Simulation summary

According to r2SCAN + harmonic transition-state theory, a Ge dangling bond with three Ge back-bonds in the near-interface region of Ge(001) covered by GeO2 (1.5 Å into the Ge from interface 2, total charge -1, reaction: Ge-H + H in a bond of the channel → bare Ge + H2) (remark: one path at one site in one model; the bonds that change differ from those named; may include a change elsewhere in the stack; an end point may not be fully relaxed; the products have a lower arrangement; only H's modes are counted; no tunnelling; not checked against measurements) has a ratio of reverse rate constants for H and D, k_r(H)/k_r(D), at 125 °C of 3.9 and a ratio of reverse rate constants for H and D, k_r(H)/k_r(D), at 400 °C of 2.7.
At the r2SCAN + harmonic transition-state theory level, an O vacancy near the interface of SiO2 on the polar faces of 4H-SiC (model 4) (5.1 Å into the amorphous SiO2 from interface 1, the Si face, (0001), of 4H-SiC against SiO2, total charge 0, reaction: Si-Si + a free H atom → Si• + H-Si, or a bridge of H) (remark: one path at one site in one model; may include a change elsewhere in the stack; only H's modes are counted; no tunnelling; not checked against measurements) shows a ratio of reverse rate constants for H and D, k_r(H)/k_r(D), at 125 °C of 4.5 and a ratio of reverse rate constants for H and D, k_r(H)/k_r(D), at 400 °C of 2.3.
According to r2SCAN + harmonic transition-state theory, a •Si≡O_3 centre near the Si(001)/SiO2 interface (model 4) (3.8 Å into the amorphous SiO2 from interface 1, total charge +1, reaction: Si-H + H on an anion → bare Si + H2) (remark: one path at one site in one model; the bonds that change differ from those named; only H's modes are counted; no tunnelling; the same calculation in HSE06 missed its lab check) has a ratio of reverse rate constants for H and D, k_r(H)/k_r(D), at 125 °C of 1.5 and a ratio of reverse rate constants for H and D, k_r(H)/k_r(D), at 400 °C of 1.7.
At the r2SCAN + harmonic transition-state theory level, a Si dangling bond (backed by two O and one Ge) near the interface of SiO2 on Ge(001) (1.1 Å into the amorphous SiO2 from interface 2, total charge 0, reaction: Si• + NH3 → Si-NH2 + H) (remark: one path at one site in one model; the bonds that change differ from those named; the released atom ends up bonded, not free; the products have a lower arrangement; only H's modes are counted; no tunnelling; not checked against measurements) shows a ratio of reverse rate constants for H and D, k_r(H)/k_r(D), at 125 °C of 1.9 and a ratio of reverse rate constants for H and D, k_r(H)/k_r(D), at 400 °C of 1.6.
According to r2SCAN+rVV10 + harmonic transition-state theory, an O vacancy near the interface of an amorphous SiO2 layer on a MoS2 monolayer (8.0 Å into the amorphous SiO2 from interface 1, total charge +1, reaction: Si-H-Si → Si-Si + H on a nearby anion) (remark: one path at one site in one model; may include a change elsewhere in the stack; the products have a lower arrangement; only H's modes are counted; no tunnelling; not checked against measurements) has a ratio of reverse rate constants for H and D, k_r(H)/k_r(D), at 125 °C of 4.2 and a ratio of reverse rate constants for H and D, k_r(H)/k_r(D), at 400 °C of 2.4.
At the r2SCAN + harmonic transition-state theory level, an O vacancy near the interface of SiO2 on the polar faces of Al0.25Ga0.75N (1.4 Å into the amorphous SiO2 from interface 1, the metal face, (0001), of Al0.25Ga0.75N against SiO2, total charge +1, reaction: H in the O vacancy → the vacancy + H on a nearby anion) (remark: one path at one site in one model; the products have a lower arrangement; only H's modes are counted; no tunnelling; not checked against measurements) shows a ratio of reverse rate constants for H and D, k_r(H)/k_r(D), at 125 °C of 4.3 and a ratio of reverse rate constants for H and D, k_r(H)/k_r(D), at 400 °C of 2.5.
According to r2SCAN + harmonic transition-state theory, an O vacancy in the near-interface region of SiO2 on strained Si0.75Ge0.25(001) (matched to Si) (2.0 Å into the amorphous SiO2 from interface 1, total charge +1, reaction: among the atoms of Si-H-Si, a step that breaks Si-H and forms Si-Si and O-H) (remark: one path at one site in one model; a more direct path may be much lower; the products have a lower arrangement; only H's modes are counted; no tunnelling; not checked against measurements) has a ratio of reverse rate constants for H and D, k_r(H)/k_r(D), at 125 °C of 4.5 and a ratio of reverse rate constants for H and D, k_r(H)/k_r(D), at 400 °C of 2.6.
According to r2SCAN + harmonic transition-state theory, nitrogen vacancy near the HfO2/GaN(0001) interface (0.9 Å into the GaN from interface 2, the N face, (000-1), of GaN against HfO2, total charge +2, reaction: H in the N vacancy → the vacancy + H on a nearby anion) (remark: one path at one site in one model; the products have a lower arrangement; only H's modes are counted; no tunnelling; not checked against measurements) has a ratio of reverse rate constants for H and D, k_r(H)/k_r(D), at 125 °C of 5.0 and a ratio of reverse rate constants for H and D, k_r(H)/k_r(D), at 400 °C of 2.6.